With optB88-vdW//rev-vdW-DF2, we obtain for transfer of a CH3CH(CH2)CH3 ligand from adsorbed Al(CH3CH(CH2)CH3)2(Cp) to the Al-terminated Ni2Al3(10-11) surface, leaving Al(CH3CH(CH2)CH3)(Cp)* (remark: the same calculation in rev-vdW-DF2 missed its lab check; an adsorbate's ring lies on the surface, and has nearly left its metal) an activation barrier relative to the adsorbed reactant of 0.49 eV. Calculations on transfer of a (CH3)3CN ligand from adsorbed Mo((CH3)3CN)2(N(CH3)2)2 to the Mo(110) surface, giving Mo((CH3)3CN)(N(CH3)2)2* + (CH3)3CN*, with 14.3 Zn atoms per nm² already adsorbed (slab area 1.75 × 10⁻¹⁴ cm² per cell) with RPBE//rev-vdW-DF2 (remark: the reactant is unbound in this method, so this means little) yield an activation barrier relative to the adsorbed reactant of 2.60 eV.